Li$_{2}$SrSnTeSe$_{3}$ (space group #8); PBEsol; polycrystalline longitudinal sound velocity 3.298 km/s; polycrystalline transverse sound velocity 1.792 km/s; elastic Debye temperature θ$_{D}$ 200.6 K
Fr$_{2}$NbOF$_{5}$ (space group #107); r2SCAN; cell volume per atom 23 Å³/atom